Simulation summary

crystal & case & functional & remark & energy of the heaped or upright form relative to the flat-lying form [eV] \\
\hline
a 5-atom Nb cluster on bare monoclinic HfO2(-111) & unreacted with the surface & r2SCAN+rVV10 & this method missed its lab check & -0.37 \\
Au_6 cluster supported on bare rutile TiO$_2$(110) & no chemical reaction with the support & PBEsol & the same calculation in r2SCAN+rVV10 missed its lab check; depends on the slab's thickness & -0.32 \\
Ti_3 cluster on monolayer MoSe$_2$ & no chemical reaction with the support & r2SCAN+rVV10 & this method missed its lab check; rests on an intact structure that is metastable against reacting with the surface & 2.25 \\
supported cluster of 3 rhenium atoms on bare β-Mo$_2$N(001) & no chemical reaction with the support & r2SCAN+rVV10 & this method missed its lab check; rests on an intact structure that is metastable against reacting with the surface; the slab's magnetism may be an artefact; the heaped form may be barely stable, or a saddle & 1.49 \\